First-principles data

Formula; System; Functional; Remark; Electronic reaction energy [eV]
reaction RuCp2(g) + chd(g) → Ru(s) + C6H6(g) + 2 CpH(g); chd: 1,3-cyclohexadiene; r²SCAN+rVV10//rev-vdW-DF2; this method missed its lab check, putting depositions too far uphill; 0.06